[B3LYP-D4/C-PCM with 12 explicit outer waters] aqueous [Co(C2O4)2(H2O)2]⁻, octahedral, singlet, ligand bound by 4 carboxyl O; ligand, in any protonation state: oxalate: ⟨r(Co–O_carboxyl)⟩ = 1.901 Å, ⟨r(Co–OH2)⟩ = 1.929 Å, number of hydrogen bonds accepted from the solute by outer-shell water molecules = 4, hydrogen-bond number N_HB (donor: outer waters, acceptor: solute) = 6